Computed values

| Crystal | Functional | Result |
|---|---|---|
| NbGa3(101)/CaPtO3(010) interface | r²SCAN+rVV10 | minimum distance across the interface d_min 1.76 Å; interface dipole (ID) -2.37 eV |
| I4/mmm In(101) on Cmcm KCuO2(010) | r²SCAN+rVV10 | minimum distance across the interface d_min 2.21 Å; interface dipole (ID) 1.94 eV |
| RuAl(100)/AgCu2PS4(010) interface | r²SCAN+rVV10 | minimum distance across the interface d_min 2.23 Å; interface dipole (ID) -0.615 eV |
| Cr(100)/YCuO2(11-20) interface | r²SCAN+rVV10 | minimum distance across the interface d_min 1.89 Å; interface dipole (ID) 0.913 eV |
| Ir(110)/Sc2S3(001) interface | r²SCAN+rVV10 | minimum distance across the interface d_min 2.37 Å; interface dipole (ID) 0.938 eV |
| I4/mmm TiAl3(101) on P-3m1 Ge2As2Te5(0001) | r²SCAN+rVV10 | minimum distance across the interface d_min 2.67 Å; interface dipole (ID) 0.135 eV |
| TiGa3(001)/HoN(100) interface | r²SCAN+rVV10 | minimum distance across the interface d_min 1.94 Å; interface dipole (ID) 1.45 eV |
| VTc(100)/As2Te3(001) interface | r²SCAN+rVV10 | minimum distance across the interface d_min 2.39 Å; interface dipole (ID) -0.362 eV |
| R-3m PtCoO2(0001) on Cmcm Ca3VN3(010), fit 2 | r²SCAN+rVV10 | minimum distance across the interface d_min 2.20 Å; interface dipole (ID) 5.43 eV |
| YH2(111)/Al2TiO5(010) interface | r²SCAN+rVV10 | minimum distance across the interface d_min 1.75 Å; interface dipole (ID) -1.81 eV |
| trigonal Pr2O3(0001)/Si(111) interface, coincidence cell 2 | r²SCAN+rVV10 | minimum distance across the interface d_min 1.69 Å |
| Mo5Ge3(110)/monoclinic HfO2(10-1) interface | r²SCAN+rVV10 | minimum distance across the interface d_min 1.97 Å; interface dipole (ID) 0.935 eV |
| WC(10-10)/SrS2(112) interface | r²SCAN+rVV10 | minimum distance across the interface d_min 1.78 Å; interface dipole (ID) 2.35 eV |
| VRh3(100)/SiGe(110) interface, coincidence cell 2 | r²SCAN+rVV10 | minimum distance across the interface d_min 2.32 Å; interface dipole (ID) -0.247 eV |
| VN(100)/CuInO2(11-20) interface | r²SCAN+rVV10 | minimum distance across the interface d_min 1.89 Å; interface dipole (ID) -0.143 eV |
| Hf(10-11)/Cu2ZnSiTe4(103) interface | r²SCAN+rVV10 | minimum distance across the interface d_min 2.67 Å; interface dipole (ID) -0.392 eV |